First-principles data

Formula; System; Method; Remark; Charge-transition level (+2/+1) above the valence band edge of bixbyite In₂O₃ [eV]; Charge-transition level (+1/0) above the valence band edge of bixbyite In₂O₃ [eV]
Zn_In-H complex near the amorphous Al₂O₃/bixbyite In₂O₃(001) interface; 3.9 Å away from interface 1, within the bixbyite In₂O₃; HSE06; "one site in one model; a metastable level; this method missed its lab check"; 0.89; 0.15